{"compound": "Hg2Pd", "space_group": "#123", "method": "PBEsol", "density of electronic states g(E) within roughly 0.2 eV on either side of the Fermi level [states/eV per atom]": 0.375, "average vF [10⁵ m/s]": 8.084, "arithmetic mean of the Voigt and Reuss shear moduli [GPa]": 27.17, "Hill-averaged Young's modulus [GPa]": 73.88, "elastic modulus C11 [GPa]": 140.3, "elastic modulus C12 [GPa]": 29.24}
{"compound": "α-yttrium dicarbide", "method": "PBE", "density of electronic states g(E) within roughly 0.2 eV on either side of the Fermi level [states/eV per atom]": 0.257, "average vF [10⁵ m/s]": 9.230}
{"compound": "AlNiRuTa", "space_group": "#99", "method": "PBE", "density of electronic states g(E) within roughly 0.2 eV on either side of the Fermi level [states/eV per atom]": 0.821, "average vF [10⁵ m/s]": 3.486}
{"compound": "RuMoNb2", "space_group": "#123", "method": "PBEsol", "density of electronic states g(E) within roughly 0.2 eV on either side of the Fermi level [states/eV per atom]": 0.464, "average vF [10⁵ m/s]": 4.039, "arithmetic mean of the Voigt and Reuss shear moduli [GPa]": 97.76, "Hill-averaged Young's modulus [GPa]": 258.9, "elastic modulus C11 [GPa]": 419.4, "elastic modulus C12 [GPa]": 169.3}
{"compound": "SnHgLu", "space_group": "#216", "method": "PBEsol", "density of electronic states g(E) within roughly 0.2 eV on either side of the Fermi level [states/eV per atom]": 0.604, "average vF [10⁵ m/s]": 6.086, "arithmetic mean of the Voigt and Reuss shear moduli [GPa]": 2.14, "Hill-averaged Young's modulus [GPa]": 6.35, "elastic modulus C11 [GPa]": 68.91, "elastic modulus C12 [GPa]": 61.74}
{"compound": "rock-salt ScSb", "space_group": "Fm-3m", "method": "PBE", "density of electronic states g(E) within roughly 0.2 eV on either side of the Fermi level [states/eV per atom]": 0.182, "average vF [10⁵ m/s]": 6.661, "intraband plasma frequency ωp (isotropic average) [eV]": 2.857, "(ρλ)_avg over directions [10⁻¹⁶ Ω m²]": 40.88}
{"compound": "α-Sn", "space_group": "Fd-3m", "system": "-1% uniaxial strain along [111]", "method": "PW91+SOC", "density of electronic states g(E) within roughly 0.2 eV on either side of the Fermi level [states/eV per atom]": 0.068}
{"compound": "WTaC2", "space_group": "Imm2", "system": "on the lattice of WMoC2", "method": "PBE", "density of electronic states g(E) within roughly 0.2 eV on either side of the Fermi level [states/eV per atom]": 0.555, "average vF [10⁵ m/s]": 3.449}
{"compound": "NaIn", "space_group": "Fd-3m", "method": "LDA", "density of electronic states g(E) within roughly 0.2 eV on either side of the Fermi level [states/eV per atom]": 0.215, "average vF [10⁵ m/s]": 7.556}
{"compound": "TiHf2N3", "space_group": "#164", "method": "PBE", "density of electronic states g(E) within roughly 0.2 eV on either side of the Fermi level [states/eV per atom]": 0.332}
{"compound": "GaCaC", "space_group": "#129", "method": "LDA", "density of electronic states g(E) within roughly 0.2 eV on either side of the Fermi level [states/eV per atom]": 0.783}
{"compound": "ordered Ta0.5Nb0.5N", "space_group": "#187", "method": "LDA", "remark": "doubtful", "density of electronic states g(E) within roughly 0.2 eV on either side of the Fermi level [states/eV per atom]": 0.083}
{"compound": "AlSc2C2", "space_group": "#139", "method": "r²SCAN+rVV10", "density of electronic states g(E) within roughly 0.2 eV on either side of the Fermi level [states/eV per atom]": 0.505}
{"compound": "AlB2-type magnesium diboride", "space_group": "#191", "method": "WC", "density of electronic states g(E) within roughly 0.2 eV on either side of the Fermi level [states/eV per atom]": 0.236, "average vF [10⁵ m/s]": 8.354}
{"compound": "AlB2-type titanium diboride", "system": "at 4.5 GPa", "method": "r2SCAN", "density of electronic states g(E) within roughly 0.2 eV on either side of the Fermi level [states/eV per atom]": 0.127, "intraband plasma frequency ωp (isotropic average) [eV]": 3.742, "ħω_p,ab [eV]": 3.838, "intraband plasma frequency ωp (E ∥ c) [eV]": 3.544, "(ρλ)_avg over directions [10⁻¹⁶ Ω m²]": 22.50, "ρ0λ within the basal plane [10⁻¹⁶ Ω m²]": 20.64}
{"compound": "L12 Pd3Y", "space_group": "#221", "method": "LDA", "density of electronic states g(E) within roughly 0.2 eV on either side of the Fermi level [states/eV per atom]": 0.563, "average vF [10⁵ m/s]": 4.164, "arithmetic mean of the Voigt and Reuss shear moduli [GPa]": 66.02, "Hill-averaged Young's modulus [GPa]": 174.4, "elastic modulus C11 [GPa]": 222.5, "elastic modulus C12 [GPa]": 132.4}
{"compound": "alpha-molybdenum diboride", "system": "at 4 GPa", "method": "PBE", "density of electronic states g(E) within roughly 0.2 eV on either side of the Fermi level [states/eV per atom]": 0.493, "average vF [10⁵ m/s]": 6.439}
{"compound": "InAg3", "space_group": "#164", "method": "PBEsol", "density of electronic states g(E) within roughly 0.2 eV on either side of the Fermi level [states/eV per atom]": 0.299, "average vF [10⁵ m/s]": 10.70, "intraband plasma frequency ωp (isotropic average) [eV]": 8.178, "ħω_p,ab [eV]": 8.147, "intraband plasma frequency ωp (E ∥ c) [eV]": 8.239, "(ρλ)_avg over directions [10⁻¹⁶ Ω m²]": 9.576}
{"compound": "ZrTe (zirconium monotelluride)", "space_group": "#187", "system": "-1.2% uniaxial strain along [0001]", "method": "r2SCAN", "remark": "doubtful", "density of electronic states g(E) within roughly 0.2 eV on either side of the Fermi level [states/eV per atom]": 0.149}
{"compound": "GePdSi", "space_group": "#129", "method": "r2SCAN", "density of electronic states g(E) within roughly 0.2 eV on either side of the Fermi level [states/eV per atom]": 0.455, "intraband plasma frequency ωp (isotropic average) [eV]": 7.985, "ħω_p,ab [eV]": 7.835, "intraband plasma frequency ωp (E ∥ c) [eV]": 8.275, "(ρλ)_avg over directions [10⁻¹⁶ Ω m²]": 7.755, "ρ0λ within the basal plane [10⁻¹⁶ Ω m²]": 8.031}
{"compound": "D022-Ga3Ti", "space_group": "#139", "method": "PBEsol", "density of electronic states g(E) within roughly 0.2 eV on either side of the Fermi level [states/eV per atom]": 0.356, "average vF [10⁵ m/s]": 5.559, "intraband plasma frequency ωp (isotropic average) [eV]": 4.660, "ħω_p,ab [eV]": 4.824, "intraband plasma frequency ωp (E ∥ c) [eV]": 4.316, "(ρλ)_avg over directions [10⁻¹⁶ Ω m²]": 14.22}
{"compound": "TiSb2", "space_group": "I4/mcm", "method": "PBEsol", "remark": "doubtful", "density of electronic states g(E) within roughly 0.2 eV on either side of the Fermi level [states/eV per atom]": 0.270}
{"compound": "rock-salt TiC", "space_group": "Fm-3m", "method": "PBEsol", "density of electronic states g(E) within roughly 0.2 eV on either side of the Fermi level [states/eV per atom]": 0.150, "intraband plasma frequency ωp (isotropic average) [eV]": 3.583, "(ρλ)_avg over directions [10⁻¹⁶ Ω m²]": 23.62}
{"compound": "Nb2TaN3", "space_group": "#187", "method": "PBEsol", "density of electronic states g(E) within roughly 0.2 eV on either side of the Fermi level [states/eV per atom]": 0.094}